Computed values

AlTe in P63/mmc
functional: r2SCAN+D3(BJ)
near-Fermi-level density of states (DOS, window half-width ≈ 0.2 eV): 0.256 states/eV per atom
mean Fermi velocity ⟨v_F⟩: 9.630 10⁵ m/s
energy difference ΔE with respect to the R3m phase: 243.8 meV per atom

In2GaTe3 in P-3m1, #164, +2% biaxial strain parallel to (0001), zero out-of-plane strain
functional: SCAN
near-Fermi-level density of states (DOS, window half-width ≈ 0.2 eV): 0.385 states/eV per atom

Ta4NbWC3 in P3m1
functional: HISS
remark: doubtful: the k-mesh, or the interpolation on it, may be too coarse
near-Fermi-level density of states (DOS, window half-width ≈ 0.2 eV): 0.246 states/eV per atom

LaCuPdIn in R3m, #160
functional: DFT-PBEsol
near-Fermi-level density of states (DOS, window half-width ≈ 0.2 eV): 0.729 states/eV per atom
mean Fermi velocity ⟨v_F⟩: 4.380 10⁵ m/s
G_VRH: 28.87 GPa
Hill-averaged Young's modulus: 76.49 GPa
elastic tensor component C11: 133.1 GPa
elastic tensor component C12: 73.69 GPa

TiMoSe2Te2 in P-6m2, #187
functional: rVV10
near-Fermi-level density of states (DOS, window half-width ≈ 0.2 eV): 0.421 states/eV per atom

HfAuCu4 in F-43m, #216
functional: optB86b-vdW
near-Fermi-level density of states (DOS, window half-width ≈ 0.2 eV): 0.511 states/eV per atom

Ti4C5 in I4/m, #87
functional: DFT (LDA)
near-Fermi-level density of states (DOS, window half-width ≈ 0.2 eV): 0.366 states/eV per atom

Hf4AuZnN2 in P-6m2, #187
functional: HISS+SOC
remark: doubtful: the k-mesh, or the interpolation on it, may be too coarse
near-Fermi-level density of states (DOS, window half-width ≈ 0.2 eV): 0.301 states/eV per atom

ZrPt2Se3Te3 in P3m1, #156
functional: BEEF-vdW
near-Fermi-level density of states (DOS, window half-width ≈ 0.2 eV): 0.231 states/eV per atom

TiNi2In in Fm-3m
functional: DFT (r2SCAN)
near-Fermi-level density of states (DOS, window half-width ≈ 0.2 eV): 0.828 states/eV per atom
mean Fermi velocity ⟨v_F⟩: 2.963 10⁵ m/s
G_VRH: 53.31 GPa
Hill-averaged Young's modulus: 144.3 GPa
elastic tensor component C11: 206.5 GPa
elastic tensor component C12: 142.8 GPa

V5Ru in Cmmm, #65, under biaxial strain of -1.5% in the (100) plane
functional: SG4
near-Fermi-level density of states (DOS, window half-width ≈ 0.2 eV): 0.913 states/eV per atom
strain energy per atom: 5.771 meV per atom
average of the two in-plane principal stresses (tension taken as positive): -4.910 GPa

CaAg2 in Imma, #74, under biaxial strain of +1.5% in the (010) plane
functional: DFT (r2SCAN)
near-Fermi-level density of states (DOS, window half-width ≈ 0.2 eV): 0.355 states/eV per atom
strain energy per atom: 3.854 meV per atom
average of the two in-plane principal stresses (tension taken as positive): 1.684 GPa

FeMg2 in Cmcm
functional: DFT-PBEsol
near-Fermi-level density of states (DOS, window half-width ≈ 0.2 eV): 0.524 states/eV per atom
spin polarization near the Fermi level: -32.65 %
largest on-site spin moment: 2.445 μ_B

Ti2MoCr in Fm-3m, #225
functional: PBEsol+SOC
remark: not the ground state
near-Fermi-level density of states (DOS, window half-width ≈ 0.2 eV): 1.595 states/eV per atom
largest on-site spin moment: 2.112 μ_B
magnitude of the largest atomic orbital magnetic moment: 0.015 μ_B

TiPtCu4 in F-43m, #216, [110], [001] shear strain component = +4.5%
functional: r2SCAN+SOC
near-Fermi-level density of states (DOS, window half-width ≈ 0.2 eV): 0.332 states/eV per atom
strain energy per atom: 5.704 meV per atom
τ: 3.314 GPa

HfSnSe in P4/nmm
functional: DFT-PBEsol
remark: doubtful
near-Fermi-level density of states (DOS, window half-width ≈ 0.2 eV): 0.262 states/eV per atom

ZnCo2Ga in Fm-3m
functional: hybrid DFT (HSE06)
near-Fermi-level density of states (DOS, window half-width ≈ 0.2 eV): 0.282 states/eV per atom
mean Fermi velocity ⟨v_F⟩: 7.349 10⁵ m/s

BaN2 in I4/mmm
functional: vdW-DF-C09
near-Fermi-level density of states (DOS, window half-width ≈ 0.2 eV): 0.569 states/eV per atom
mean Fermi velocity ⟨v_F⟩: 5.415 10⁵ m/s
direction-averaged Drude plasma frequency: 5.235 eV
ħω_p,ab: 4.456 eV
unscreened plasma frequency along c: 6.520 eV
product of resistivity and electron mean free path, averaged over directions: 10.60 10⁻¹⁶ Ω m²

ZrNbSb in I4/mmm, #139, under biaxial strain of -2% in the (100) plane
functional: DFT-PBEsol
near-Fermi-level density of states (DOS, window half-width ≈ 0.2 eV): 0.540 states/eV per atom
strain energy per atom: 7.408 meV per atom
average of the two in-plane principal stresses (tension taken as positive): -2.868 GPa

Ti4AuZn in P4/mmm
functional: LAK
near-Fermi-level density of states (DOS, window half-width ≈ 0.2 eV): 0.575 states/eV per atom

SrPdAuSi2 in I-4m2, #119, [110] axis strained uniaxially by +1.2%
functional: DFT (r2SCAN)
near-Fermi-level density of states (DOS, window half-width ≈ 0.2 eV): 0.412 states/eV per atom
strain energy per atom: 0.700 meV per atom
σ (uniaxial, tension positive): 0.965 GPa

ZrTa2Ru in P4mm, #99
functional: optPBE-vdW
near-Fermi-level density of states (DOS, window half-width ≈ 0.2 eV): 0.752 states/eV per atom
mean Fermi velocity ⟨v_F⟩: 4.925 10⁵ m/s

Zr3BN in R-3, #148
functional: HISS
near-Fermi-level density of states (DOS, window half-width ≈ 0.2 eV): 0.507 states/eV per atom

BaCoPtP2 in I-4m2, #119, keeping the BaCoNiP2 lattice
functional: DFT-PBEsol
near-Fermi-level density of states (DOS, window half-width ≈ 0.2 eV): 0.661 states/eV per atom
spin polarization near the Fermi level: 14.49 %
largest on-site spin moment: 0.553 μ_B

Sr2TiNbO6 in I4/m, #87
functional: AM05
near-Fermi-level density of states (DOS, window half-width ≈ 0.2 eV): 0.211 states/eV per atom

W2InSi3 in P4mm, #99
functional: hybrid DFT (HSE06)
near-Fermi-level density of states (DOS, window half-width ≈ 0.2 eV): 0.293 states/eV per atom

TaRu2 in P6_3/mmc, #194
functional: optPBE-vdW
near-Fermi-level density of states (DOS, window half-width ≈ 0.2 eV): 0.957 states/eV per atom

Mg2CuZnO4 in Pmm2
functional: hybrid DFT (HSE06)
near-Fermi-level density of states (DOS, window half-width ≈ 0.2 eV): 0.073 states/eV per atom

AuIn2 in I4/mcm, #140
functional: DFT-PBEsol
near-Fermi-level density of states (DOS, window half-width ≈ 0.2 eV): 0.365 states/eV per atom
direction-averaged Drude plasma frequency: 6.939 eV
ħω_p,ab: 7.117 eV
unscreened plasma frequency along c: 6.571 eV
product of resistivity and electron mean free path, averaged over directions: 11.69 10⁻¹⁶ Ω m²
product of resistivity and electron mean free path in the ab plane: 11.38 10⁻¹⁶ Ω m²

SrFeCoSi2 in I-4m2, #119
functional: WC
near-Fermi-level density of states (DOS, window half-width ≈ 0.2 eV): 0.592 states/eV per atom

NbWV4 in F-43m, #216, keeping the MnWV4 lattice
functional: OFR2
near-Fermi-level density of states (DOS, window half-width ≈ 0.2 eV): 0.458 states/eV per atom

D019 Ni3In, [1-100] axis strained uniaxially by -1.6%
functional: rev-vdW-DF2
near-Fermi-level density of states (DOS, window half-width ≈ 0.2 eV): 1.128 states/eV per atom
spin polarization near the Fermi level: -39.36 %
largest on-site spin moment: 0.190 μ_B